When trigonal Hf3SSeTe4 (space group P3m1, No. 156) is calculated with rev-vdW-DF2, the atomic volume is 27.7 A^3/atom.